Computed values

According to r2SCAN+D3(BJ)-ATM, selenium replacing fluorine in orthorhombic Ta2F (Fmmm) (1-in-12 replacement) has a density of states within about 0.4 eV of the Fermi level of 0.631 states/eV per atom.
According to r²SCAN, a neutral B vacancy (site 3 of 4) in WMoB4 (R3m) (24-atom cell) has a density of states within about 0.4 eV of the Fermi level of 0.270 states/eV per atom.
At the WC level, triclinic TaNbW2Si8 (P-1) shows a density of states within about 0.4 eV of the Fermi level of 0.251 states/eV per atom.
At the SCAN level, a neutral Sb vacancy in Cu2Sb (P4/nmm) (24-atom cell) shows a density of states within about 0.4 eV of the Fermi level of 0.308 states/eV per atom.
According to r2SCAN+D3(BJ), trigonal HfZrTi2Se8 (P3m1) has a density of states within about 0.4 eV of the Fermi level of 0.197 states/eV per atom.
At the r²SCAN level, magnesium replacing titanium in orthorhombic TiNbB2 (Amm2) (1-in-7 replacement) shows a density of states within about 0.4 eV of the Fermi level of 0.369 states/eV per atom.
According to LDA (VWN), phosphorus replacing sulfur in hexagonal NbWS2Te2 (P-6m2) (with 25% phosphorus) has a density of states within about 0.4 eV of the Fermi level of 0.685 states/eV per atom.
According to r²SCAN, a neutral vacancy on the silicon sublattice (site 3 of 5) in orthorhombic Co2Ni2Si7Ge (Fmm2) (supercell size: 24 atoms) has a density of states within about 0.4 eV of the Fermi level of 0.281 states/eV per atom.
At the GGA-PBEsol level, a neutral vacancy on the nickel sublattice (next to 8 Ni and 4 Si) in tetragonal ordered Ni3Ge0.5Si0.5 (P4/mmm) (supercell size: 32 atoms) (remark: doubtful) shows a density of states within about 0.4 eV of the Fermi level of 0.552 states/eV per atom.
At the DFT-LDA level, B31 NiSi shows a density of states within about 0.4 eV of the Fermi level of 0.270 states/eV per atom.
At the WC level, δ-TiN shows a density of states within about 0.4 eV of the Fermi level of 0.391 states/eV per atom.
According to r²SCAN, bismuth replacing vanadium (site 2 of 2) in trigonal VSiC2 (P3m1) (with 25% bismuth) has a density of states within about 0.4 eV of the Fermi level of 0.240 states/eV per atom.
At the GGA-PBE level, trigonal Hf2TiN3 (P-3m1) shows a density of states within about 0.4 eV of the Fermi level of 0.345 states/eV per atom.
At the GGA-PBE level, tetragonal HfNbCN (P4/mmm) shows a density of states within about 0.4 eV of the Fermi level of 0.345 states/eV per atom.
According to r²SCAN, neutral antisite bromine on the chlorine sublattice (site 5 of 6) in monoclinic ordered RuCl1.5Br1.5 (Pm) (supercell size: 32 atoms) (remark: doubtful) has a density of states within about 0.4 eV of the Fermi level of 0.544 states/eV per atom.
At the GGA-PBE level, carbon replacing nitrogen (next to 6 W) in hexagonal ordered W0.75Mo0.25N (P-6m2) (1-in-12 replacement) shows a density of states within about 0.4 eV of the Fermi level of 0.516 states/eV per atom.
At the PBE+U level, lead replacing silver in trigonal Ag2MnSiO4 (P-3m1) (doped with 25% lead, biaxially strained by +3% in the ordered crystal's own (0001) plane) shows a density of states within about 0.4 eV of the Fermi level of 0.208 states/eV per atom, a spin polarisation near the Fermi level of 56.70 %, a net spin moment of the cell of 6.572 μB and a largest spin moment on one atom of 3.475 μB.
According to optB88-vdW, cubic Pt3Cd (Pm-3m) has a density of states within about 0.4 eV of the Fermi level of 0.811 states/eV per atom.
According to LAK, cubic CoCu2 (Fm-3m) has a density of states within about 0.4 eV of the Fermi level of 0.383 states/eV per atom, a spin polarisation near the Fermi level of -29.75 % and a largest spin moment on one atom of 1.993 μB.
At the SCAN level, trigonal Si3CGe2 (P3m1) shows a density of states within about 0.4 eV of the Fermi level of 0.112 states/eV per atom.
At the optB88-vdW level, a neutral Li interstitial in Ga2NP (R3m) (28-atom cell) shows a density of states within about 0.4 eV of the Fermi level of 0.082 states/eV per atom.
At the DFT-LDA level, AuCu3Sn4 (C2) shows a density of states within about 0.4 eV of the Fermi level of 0.328 states/eV per atom.
At the optB88-vdW level, TiMoTe4 (P-6m2) shows a density of states within about 0.4 eV of the Fermi level of 0.400 states/eV per atom.
At the GGA-PBE level, TiNbGe4 (Amm2) shows a density of states within about 0.4 eV of the Fermi level of 0.510 states/eV per atom.